Computed values

Compound	Case	Method	Remark	Result
α-GaN	Fe at an interstitial site, in the lowest form on its migration path	DFT-HSE06	a rival form or path lies close; the supercell may bias an open shell's anisotropy; not checked against measurements	algebraically smallest eigenvalue of P_ij, the elastic dipole tensor, in the +1 charge state with E_F at the valence-band edge (positive if the crystal expands) 17.0 eV; middle principal elastic dipole moment at charge +1, Fermi level at VBM (sign convention: positive expands the crystal) 18.6 eV; maximum principal elastic dipole, charge +1, E_F − E_VBM = 0 (positive for expansion) 21.0 eV
perovskite-type BaZrO3 in which 1 Ba are replaced by Bi and 1 Ba by K, per 8 formula units	lowest arrangement found, stress-free, space group Pm, pseudocubic axes a ≤ b ≤ c	PBEsol on r2SCAN+rVV10 geometries	not checked against measurements	avg. Ba Born effective charge (BEC, aa component) 2.68 e; average Z*_bb(Ba) 2.76 e; mean Z*_cc(Ba) 2.76 e; avg. K Born effective charge (BEC, aa component) 1.29 e; average Z*_bb(K) 1.22 e; mean Z*_cc(K) 1.24 e
I-doped ZnTe (F-43m, 2.8×10²⁰ cm⁻³, 1.56% of Te sites substituted)	periodic array of neutral dopants, at the undoped r2SCAN+rVV10 lattice, no spin-orbit coupling	TASK on r2SCAN geometries	not checked against measurements	L-valley offset from the conduction band edge in the undoped material 0.262 eV; conduction valley shift (E_L − E_c)_doped − (E_L − E_c)_undoped 0.007 eV
Zn at the (21-31) twin boundary in hcp Ru	1.07 solute atoms per nm²	RPBE	the same calculation in r2SCAN missed its lab check	most negative segregation energy among the sites, from the most stable site in bulk Ru (negative = attractive) -0.62 eV
hydroxylated α-cristobalite SiO2(101) (single silanols, 4.9 OH/nm²)	Sb atom (in C3H9ClSbSiTe; bonded to Cl and Te, and to O of the surface) of the adsorbed product of the step O-SbCl2* + Te(SiMe3)2 → O-SbCl(Te(SiMe3))* + SiMe3Cl (earlier: SbCl3 binds at O-H and loses Cl as HCl), coverage 0.61 per nm²	HSE06 ΔSCF on r2SCAN+rVV10 geometries	its lab check passed, but had no case like this; its calibration, in a metal, may not carry over; the product may have lower forms; less sure, as electrons probably drifted into a level that the hole pulls down	BE(Sb 3d5/2) relative to E_vac of the surface prior to adsorption (single-line experimental calibration) 535.88 eV
bare monoclinic HfO2(001)	O atom (bonded to Ru) of intact adsorbed RuO4, coverage 0.95 per nm²	r2SCAN ΔSCF on r2SCAN+rVV10 geometries	its lab check passed, but had no case like this; the surface is metastable, as it has a lower form; a bond of the surface opens	initial-state contribution to the O 1s core-level shift relative to the substrate peak 2.70 eV
Cu(100) (clean surface)	ordered monolayer of the thiol C11H25NS (R-SH → RS* + ½ H2, R = 11-aminoundecyl), 4.51 molecules per nm², 2 per cell	BEEF-vdW on rev-vdW-DF2 geometries	not checked against measurements; without the metal adatoms that real thiolates bind	grafting energy per molecule from the vapour onto the ungrafted surface (favourable when negative) -1.85 eV
reaction Si3H8* → SiH3SiH2* + SiH3* on Si-terminated PtSi(011) (axes b < a < c) precovered with 5.1 F per nm²	1.58 nm² cell	harmonic transition-state theory on RPBE//rev-vdW-DF2	the barrier may be too high, as the path starts above the reactants' lowest state; the surface itself rearranges; the layer rearranges into a higher form than its reference, and a lower one may exist	log10 of the backward rate constant in site⁻¹ s⁻¹ at 300 °C and unit coverages -16.0; log10(reaction probability per collision from the gas) at 300 °C, site blocking by the layer ignored -39.9